{"compound": "Fe5CoB2", "space_group": "Amm2", "method": "r²SCAN", "largest atom-resolved magnetic moment [μB]": 3.01, "magnetization [T]": 2.14, "modulus of the electron spin polarization P(E_F) [%]": 2, "E(lowest non-FM order) − E(FM) [meV per magnetic atom]": 18}
{"compound": "Ti3SnO", "space_group": "Cmcm", "method": "Ziman's formula (on r2SCAN's electron-phonon coupling, with PBEsol's spin-orbit correction)", "temperature coefficient of resistivity (TCR) due to electron-phonon scattering at room temperature [% per K]": 0.377}
{"compound": "Ca5AsS4", "space_group": "I4/m", "method": "G0W0@r2SCAN", "G0W0 band narrowing at the Fermi level (r2SCAN starting point) [%]": 4, "occupied band width W_occ (G0W0 starting from r²SCAN) [eV]": 4.07, "G_0W_0(r²SCAN) QP spectral weight Z at the Fermi energy": 0.49}
{"compound": "mullite-type Bi2Al4O9", "method": "HSE", "computed minimum direct band gap [eV]": 4.09}